Crystal, Symmetry, Case, Functional, Result
TiNbCSn, P-3m1, "neutral Ti on the Nb site (Ti_Nb), periodic cell with 32 atoms", HSE12s, density of states within about 0.4 eV of the Fermi level 0.397 states/eV per atom
Cu₃AsSe₄, I-42m, "Sb atom occupying a Se lattice site (Sb_Se), 1 in every 16 substituted", r2SCAN meta-GGA, density of states within about 0.4 eV of the Fermi level 0.363 states/eV per atom
L12 Fe₃Ga, -, "Ru atom occupying a Fe lattice site (Ru_Fe), 1 in every 24 substituted", EV93, density of states within about 0.4 eV of the Fermi level 0.568 states/eV per atom; spin polarisation near the Fermi level -26.15 %; net spin moment of the cell 55.23 μB; largest spin moment on one atom 2.475 μB
Zr₂GaSb₃, P-4m2, "Sn atom occupying a Ga lattice site (Sn_Ga), 1 in every 4 substituted", r2SCAN+SOC, density of states within about 0.4 eV of the Fermi level 0.344 states/eV per atom
YScCu, P31m, -, r2SCAN+D3(BJ), density of states within about 0.4 eV of the Fermi level 0.690 states/eV per atom
Y₃Sc₂Sb₃, P6₃/mcm, "La atom occupying an Y lattice site (La_Y), 16.7% La substitution", DFT-LDA, density of states within about 0.4 eV of the Fermi level 0.895 states/eV per atom
CsF₂, I4/mmm, "K atom occupying a Cs lattice site (K_Cs), 20% K substitution", HSE06 hybrid DFT, density of states within about 0.4 eV of the Fermi level 0.502 states/eV per atom
Nb₂AlSb₃, P-4m2, "neutral interstitial Sb (Sbᵢ), periodic cell with 24 atoms", DFT-LDA, density of states within about 0.4 eV of the Fermi level 0.395 states/eV per atom